| compound | system | theory | remark | result |
|---|---|---|---|---|
| reaction Ru(tmm)(CO)3* → Ru(CH2C(CH)CH2)(CO)3* + H* on Ru(0001) precovered with 3.8 NH per nm² | 1.59 nm² cell, tmm: trimethylenemethane | harmonic transition-state theory on r2SCAN+rVV10//rev-vdW-DF2 | the same calculation in rev-vdW-DF2 missed its lab check on clean surfaces' barriers; an adsorbed state may be short-lived; may be too fast, as any rise to the separated fragments isn't counted | log10 of the forward rate constant in s⁻¹ at 200 °C 9.9; log10 of the forward rate constant in s⁻¹ at 300 °C 10.4; log10 of the forward rate constant in s⁻¹ at 400 °C 10.8 |
| CH3OH* dissociation to CH2OH* + H* over the hexagonal MoSi2(10-11) surface with Si termination | - | harmonic transition-state theory on r2SCAN+rVV10//rev-vdW-DF2 | the same calculation in rev-vdW-DF2 missed its lab check on barriers | log10 of the forward rate constant in s⁻¹ at 200 °C -1.6; log10 of the forward rate constant in s⁻¹ at 300 °C 0.7; log10 of the forward rate constant in s⁻¹ at 400 °C 2.4; log10 of the reaction probability per incident gas molecule at 300 °C -9.8 |
| reaction HCOOH* + F* → HCOO* + HF* on the W(110) surface | - | harmonic transition-state theory on RPBE//rev-vdW-DF2 | - | log10 of the forward reaction rate per site in s⁻¹ at unit coverages and 200 °C 9.7; log10 of the forward reaction rate per site in s⁻¹ at unit coverages and 300 °C 10.2; log10 of the forward reaction rate per site in s⁻¹ at unit coverages and 400 °C 10.5 |
| cleavage of oxygen from surface-bound WO2Cl2, with WOCl2 and O both staying adsorbed, on tetragonal WSi2(112) terminated by silicon | - | harmonic transition-state theory on r2SCAN+rVV10//rev-vdW-DF2 | the same calculation in rev-vdW-DF2 missed its lab check on barriers; an earlier saddle may be higher; it probably has a faster way to split | log10 of the forward rate constant in s⁻¹ at 200 °C 0.5; log10 of the forward rate constant in s⁻¹ at 300 °C 2.7; log10 of the forward rate constant in s⁻¹ at 400 °C 4.2; log10 of the reaction probability per incident gas molecule at 300 °C 0.0 |
| Ta(CH3OH)(CH3O)(NH)* decomposition to Ta(CH3O)(NH)* and CH3OH* over the N-terminated (10-11) facet of epsilon-TaN | - | harmonic transition-state theory on RPBE//rev-vdW-DF2 | - | log10 of the forward rate constant in s⁻¹ at 200 °C 10.5; log10 of the forward rate constant in s⁻¹ at 300 °C 11.1; log10 of the forward rate constant in s⁻¹ at 400 °C 11.6; log10 of the reverse reaction rate per site in s⁻¹ at unit coverages and 300 °C 2.3 |
| the reaction MoCp2Cl2* + Zn* → MoCp2Cl* + ZnCl* on Mo(110) | - | harmonic transition-state theory on rev-vdW-DF2 | this method missed its lab check on barriers; the path may rise further; the barrier may be far too high, as the path may not begin at the reactant's lowest pose; only an estimate, as no saddle converged | log10 of the forward reaction rate per site in s⁻¹ at unit coverages and 200 °C -13.7; log10 of the forward reaction rate per site in s⁻¹ at unit coverages and 300 °C -8.9; log10 of the forward reaction rate per site in s⁻¹ at unit coverages and 400 °C -5.6; log10 of the reverse reaction rate per site in s⁻¹ at unit coverages and 300 °C -32.3 |
| AlCl* → Al* + Cl* step on the (111) surface of Al3Sc with mixed Al/Sc termination | - | harmonic transition-state theory on rev-vdW-DF2 | this method missed its lab check on barriers | log10 of the forward rate constant in s⁻¹ at 200 °C 10.2; log10 of the forward rate constant in s⁻¹ at 300 °C 10.6; log10 of the forward rate constant in s⁻¹ at 400 °C 10.9; log10 of the reverse reaction rate per site in s⁻¹ at unit coverages and 300 °C 10.1; log10 of the reaction probability per incident gas molecule at 300 °C 0.0 |
| decomposition of surface-bound CHCHCHCHC to surface-bound CHCHCHC and CH on silicon-terminated C54-TiSi2(111) | - | harmonic transition-state theory on optB88-vdW//rev-vdW-DF2 | the same calculation in rev-vdW-DF2 missed its lab check on barriers; the surface itself rearranges | log10 of the forward rate constant in s⁻¹ at 200 °C -0.6; log10 of the forward rate constant in s⁻¹ at 300 °C 1.7; log10 of the forward rate constant in s⁻¹ at 400 °C 3.3; log10 of the reverse reaction rate per site in s⁻¹ at unit coverages and 300 °C 4.0 |